According to PET-OMat-S (machine-learned potential), Y2La2GePTe2 (P2/m) has an aggregate shear-wave velocity V_S of 2.467 km s⁻¹ and a Debye temperature from elastic constants of 264.6 K.